Simulation summary

Crystal; Symmetry; Functional; Result
Fe6ZnInN2; No. 166; r2SCAN; "C11 277 GPa; C12 125 GPa; C13 95.4 GPa; C33 250 GPa; C44 60.0 GPa; C14 -0.7 GPa"
Cu2SnSiAs4; No. 82; r2SCAN; "R at λ = 450 nm 31 %; R at λ = 550 nm 26 %; R at λ = 633 nm 30 %; R at λ = 650 nm 30 %"